Compound & Space group & Case & Method & Remark & Result \\
\hline
rocksalt lead telluride & Fm-3m & uniaxial [111] strain of -1.5% & CHGNet 0.3.0 (machine-learned potential) & - & wavenumber of the lowest-lying optical phonon at the Brillouin zone centre (negative if imaginary) 25.04 1/cm \\
TiAsCl & P3m1 & under biaxial strain of -1% in the (0001) plane & PBE+D3(BJ) & - & wavenumber of the lowest-lying optical phonon at the Brillouin zone centre (negative if imaginary) 141.7 1/cm \\
ZrTiS2Se2 & P3m1 & -3% biaxial strain in the (0001) plane & SevenNet-0+D3(BJ) (machine-learned potential) & without LO-TO splitting & highest-frequency Γ mode without LO–TO splitting 358 1/cm \\
Al$_{5}$InGa$_{2}$Sb$_{2}$As$_{6}$ & Pm & uniaxial [010] strain of -1% & MACE-MPA-0 (machine-learned potential) & - & volume per atom 25.5 A^3/atom \\
YAs (yttrium arsenide) & Fm-3m & at the lattice parameters of YSb & PET-OMat-S (machine-learned potential) & - & polycrystalline shear modulus in the Voigt-Reuss-Hill approximation 31.75 GPa; VRH Young's modulus 69.99 GPa; elastic modulus C$_{11}$ 63.84 GPa; elastic modulus C$_{12}$ 12.08 GPa; elastic modulus C$_{44}$ 36.39 GPa \\
WSeTe & - & sheet, +2% uniaxial strain in its plane, at right angles to a shortest lattice vector & HSE06 & - & ionization potential 5.16 eV \\
h-boron nitride & P6$_{3}$/mmc & under biaxial strain of +0.75% in the (0001) plane & rev-vdW-DF2 & - & elastic strain energy 3.193 meV atom⁻¹; mean in-plane normal stress in the tension-positive convention 7.815 GPa \\
ZrTiSn$_{2}$S$_{8}$ & - & 2D sheet & PBE & - & lattice constant a 7.236 Å; cell length b 12.77 Å; mean nearest-neighbour distance 2.512 Å; geometric thickness (center to center of the outermost atoms) 2.976 Å; shortest S–neighbor distance in the first coordination shell 2.456 Å; longest S bond length in the first coordination shell 2.640 Å \\
Mg$_{2}$Zn$_{3}$S$_{4}$Se & R3m & - & HSEsol & - & computed bandgap energy 2.76 eV \\
Fe$_{2}$Co$_{3}$Pt$_{3}$ & Fmmm & - & LDA & - & total magnetic moment per atom 1.44 μB per atom \\
NaAg$_{2}$PS$_{4}$ & I-4 & - & MACE-MPA-0+D3(BJ) (machine-learned potential) & - & energy relative to the ordered I-42m structure 47.73 meV atom⁻¹ \\
Al$_{4}$NPSb$_{2}$ & R3m & pressurized to 2 GPa & revTPSS & - & computed bandgap energy 0.00 eV \\
PbSnO2 & P4/nmm & - & r²SCAN+rVV10 & - & elastic modulus C$_{33}$ 29.90 GPa; elastic modulus C$_{44}$ 24.27 GPa; isotropic Poisson ratio (VRH) 0.273 \\
CdSeMoO$_{6}$ & - & 2D sheet, +1.5% in-plane biaxial strain & r2SCAN & - & E$_{vac}$ − E$_{CBM}$ 5.14 eV \\
HfNbO6Pb2 & P4mm & - & vdW-DF-cx & - & computed bandgap energy 0.00 eV \\
Co$_{2}$PdNi & P2$_{1}$/m & - & PBEsol & - & computed bandgap energy 0.00 eV \\
Cu$_{2}$In$_{2}$S$_{3}$Se & C2 & under biaxial strain of -1% in the (001) plane & SevenNet-l3i5 (machine-learned potential) & - & elastic strain energy 1.099 meV atom⁻¹; mean in-plane normal stress in the tension-positive convention -0.780 GPa \\
Al$_{3}$B$_{5}$Si & Amm2 & - & PET-MAD-S 1.6 (machine-learned potential) & - & wavenumber of the lowest-lying optical phonon at the Brillouin zone centre (negative if imaginary) 134.3 1/cm \\
IrPt & Cmmm & - & MACE-MPA-0 (machine-learned potential) & - & volume per atom 15.4 A^3/atom \\
BaTiS$_{3}$ (barium titanium sulfide) & P4mm & - & PBEsol & - & ΔE relative to Amm2 0.59 meV atom⁻¹ \\
In$_{2}$S$_{2}$Te & I4$_{1}$md & - & optB86b-vdW & doubtful & hole effective mass (harmonic mean over directions) 2.160 m0 \\
Nb$_{2}$BO & R-3m & - & MACE-MPA-0 (machine-learned potential) & - & polycrystalline shear modulus in the Voigt-Reuss-Hill approximation 82.08 GPa; VRH Young's modulus 220.7 GPa; elastic modulus C$_{11}$ 349.7 GPa; elastic modulus C$_{12}$ 187.8 GPa; elastic modulus C$_{13}$ 177.0 GPa; elastic modulus C$_{33}$ 346.6 GPa \\
CoPt$_{2}$PdSi$_{4}$ & Pm & - & PBE & - & volume per atom 14.3 A^3/atom \\
Ir$_{2}$Ni$_{2}$SiGe & P3m1 & - & PBEsol & - & computed bandgap energy 0.00 eV \\